DFT results

* Ag1 B1 S2 (I-42d, tetragonal): DFT (r2SCAN) ΔEf -0.33 eV atom⁻¹